First-principles data

Task: estimate the r2SCAN+rVV10 result for a free-standing θ-Al2O3(001) slab (C2/m) with 6 cation layers (indexed using lattice parameters 11.8, 2.9 and 5.6 Å, 2×1 simulation cell, 2 H2O per 34 Å² added to each of the two surfaces) (remark: not checked against measurements).
Answer: surface stress f_xx (x along the 5.81 Å cell edge, tensile > 0) -0.99 N/m, surface stress component perpendicular to the 5.81 Å axis (positive in tension) -0.58 N/m and shear surface stress along the 5.81 Å cell edge (absolute value) 0.25 N/m